Calculated properties

crystal, space group, system, functional, remark, surface energy [J/m²], experiment
Ag, Fm-3m, "(111) surface, 12.0 Å film", PBE, -, 0.7, Ag (Fm-3m): mean surface energy = 1.12 J/m² (polycrystal)
NiAs-type TiAs, P63/mmc, "(11-20) surface, 9.0 Å film", PBEsol, -, 1.6, -
(110) PdNiGe2 surface, "Pmm2, no. 25", thickness t = 9.7 Å, r2SCAN, doubtful: it includes the strain energy of another functional's geometry, 0.8, -
(10-10) WZ GaAs surface, -, thickness t = 13.8 Å, PBEsol, -, 0.6, "GaAs (F-43m): surface energy = 0.76 J/m² (single crystal, (110) face, double cantilever beam)"